{"compound": "monoclinic HfO2", "space_group": "P21/c", "system": "Lu-on-Hf substitution next to a C-on-O substitution, charge 0, spin 1/2, on the O site with 3 Hf at a mean 2.08 Å, about C1 symmetry, nucleus: O with 3 Hf at 2.04 to 2.13 Å, 2.72 Å from the atom with the most spin", "method": "DD-PBE0 on HSE06 geometries", "¹⁷O isotropic hyperfine coupling constant [MHz]": -9.03, "anisotropic ¹⁷O hyperfine coupling constant b (A∥ = a + 2b) [MHz]": -4.26, "net spin within the atom's Voronoi cell [electrons]": 0.033}